First-principles data

Task: estimate the transition-state theory on r2SCAN+rVV10 result for the reaction O-H* + ZnEt2 → O-ZnEt* + C2H6 (ZnEt2 = diethylzinc) at a full inhibitor layer of (dimethylamino)trimethylsilane (bound by SiMe3(NMe2) + H* → SiC3H9* + C2H7N; 2.5 per nm²) on a-HfO2 with a surface OH coverage of 6.7 per nm² (1.19 nm² supercell, gas pressure 10 Pa) (remark: not checked against measurements; one patch of a glass that a learned potential made; with estimated vibrations).
Answer: log10 of the net rate per site in s⁻¹ at 150 °C, ignoring competing reactions -0.4, log10 of the net rate per site in s⁻¹ at 250 °C, ignoring competing reactions -0.7 and log10 of the net rate per site in s⁻¹ at 350 °C, ignoring competing reactions -0.9